At the transition-state theory on optB88-vdW//r2SCAN+rVV10 level, the reaction O-H* + AlH3(NMe3) → O-AlH2(NMe3)* + H2 (AlH3(NMe3) = trihydrido(trimethylamine)aluminium) on methylated amorphous SiO2 (a model of SiOCH), with 2.8 Si-CH3 and 1.4 OH per nm² (1.45 nm² cell, gas at 10 Pa) (remark: r2SCAN+rVV10 missed its lab check on sticking probabilities; one patch of a glass that a learned potential made; the slab may have a lower form) shows an activation energy for reaction out of the adsorbed state from the Arrhenius equation at 250 °C of 0.46 eV, a log10 of the surface reaction rate constant relative to the adsorbed state, k in s⁻¹, T = 250 °C of 7.2, a log10 of the reverse rate constant in s⁻¹ at 250 °C of -6.8 and a base-10 logarithm of the reactive sticking coefficient, 250 °C of -1.2.